Calculated properties

When O located at the Σ5 (001) twist grain boundary of fcc Rh (A = 0.72 nm² per solute) is calculated with PBEsol (remark: only its sign in r2SCAN was checked against measurements), the Rice-Wang change in work of separation per solute atom, solute at its most stable site on either fracture surface (negative if embrittling) is -2.07 eV.